{"compound": "C₅H₄Br₂OS₂", "space_group": "#15", "system": "at a pressure of 3 GPa", "method": "HLE16", "electron effective mass [electron masses]": 1.62}
{"compound": "Au1 H2 Na1 S2", "space_group": "#6", "method": "PBEsol", "volume [Å³ per atom]": 16.7}
{"compound": "Br8 C8 O2 Te2", "space_group": "#2", "method": "LDA", "calculated band gap [eV]": 0.66}
{"compound": "Cu2 Fe5 Ni1", "space_group": "#166", "method": "MACE-MPA-0 (machine-learned potential)", "lowest optical phonon at the zone centre (negative if imaginary) [cm⁻¹]": 91.02}
{"compound": "Cr2 O5 Pb1", "space_group": "#11", "method": "PBEsol", "remark": "not the ground state", "shear modulus (Hill average) [GPa]": 34.21, "Young's modulus (Hill average) [GPa]": 87.85, "largest spin moment on one atom [μB]": 1.470, "Poisson's ratio (Hill average)": 0.284, "longitudinal speed of sound in a polycrystal [km/s]": 4.254, "transverse speed of sound in a polycrystal [km/s]": 2.337}
{"compound": "Cu5 Pd2 Pt1", "space_group": "#65", "system": "same cell size and shape as Pd₂PtNi₅", "method": "r2SCAN", "calculated band gap [eV]": 0.00}
{"compound": "Hf2 Pt1 S4 Se2", "space_group": "#8", "method": "rev-vdW-DF2", "density [g/cm³]": 7.166, "mean distance to the nearest neighbour [Å]": 2.503, "lattice constant a [Å]": 18.11, "lattice constant b [Å]": 3.647, "lattice constant c [Å]": 5.883, "β of the conventional cell [°]": 91.05}
{"compound": "HfMoS2Te2", "space_group": "P-6m2", "method": "LDA", "volume [Å³ per atom]": 20.9}
{"compound": "As1 Bi1 O5 Zn1", "space_group": "#2", "method": "SevenNet-l3i5 (machine-learned potential)", "volume [Å³ per atom]": 14.2}
{"compound": "P2 Te3", "space_group": "#164", "system": "same cell size and shape as As₂Te₃", "method": "rev-vdW-DF2", "remark": "doubtful: it relaxed to a cell whose proportions differ from the given one's by over 8%", "bulk modulus [GPa]": 14}
{"compound": "RuSn2", "space_group": "Fm-3m", "method": "PET-MAD-S 1.6 (machine-learned potential)", "shear modulus (Hill average) [GPa]": 19.96, "Young's modulus (Hill average) [GPa]": 56.35, "elastic constant C11 [GPa]": 139.6, "elastic constant C12 [GPa]": 89.55, "elastic constant C44 [GPa]": 17.15, "Poisson's ratio (Hill average)": 0.412}
{"compound": "ZnN6", "space_group": "C2", "method": "optPBE-vdW", "hole mass (harmonic mean over directions) [m_e]": 1.991}